Compound & Symmetry & System & Functional & Result & expt. \\
\hline
ordered In0.5Ga0.5S0.5Se0.5 & - & atomically thin sheet, strained -0.75% along both in-plane axes & PBEsol & energy relative to the unstrained structure 1.098 meV/atom; mean normal membrane stress (tension positive) -0.667 N/m & - \\
Ca3NAs & #221 & lattice fixed to that of Ca3NP & PBE & lowest Γ-point phonon frequency excluding acoustic modes (imaginary reported as negative) 96.92 cm-1 & - \\
InPS4 & #82 & - & r2SCAN & heat of formation -0.51 eV per atom & - \\
B1 niobium carbide & - & - & vdW-DF-cx & elastic stiffness c44 164.4 GPa; Poisson's ratio νH in the Hill approximation 0.233; polycrystalline P-wave velocity 8.726 km/s; S-wave velocity of the polycrystalline material 5.149 km/s; Debye temperature from elastic wave velocities 757.8 K & C44 150 GPa (rock salt, single crystal), Poisson's ratio 0.21 (fcc), Debye temperature 637 K (NaCl type, 298 K, diffraction, X-ray Debye-Waller factors) \\
CuNiHf2 & #38 & -0.8% biaxial strain parallel to (010) & PBEsol & longest Hf bond length in the first coordination shell 2.721 Å & - \\
Sn6CuNi5 & #164 & - & PBEsol & lowest Γ-point phonon frequency excluding acoustic modes (imaginary reported as negative) 61.11 cm-1 & - \\
Fe2NF2Cl & #47 & lattice fixed to that of Ti2NF2Cl & PBEsol & magnetic moment per atom 1.06 μB per atom & - \\
Al5InN5Sb & #156 & -1% biaxial strain parallel to (0001) & r2SCAN & atomic volume 13.7 A^3/atom & - \\